{"formula": "(1 0 1)-oriented scheelite LiYF₄ surface", "case": "t_film = 9.3 Å", "xc": "PBEsol", "remark": "doubtful: the cell's symmetry or starting geometry may have kept it from a lower structure", "specific surface energy [J m⁻²]": 1.01}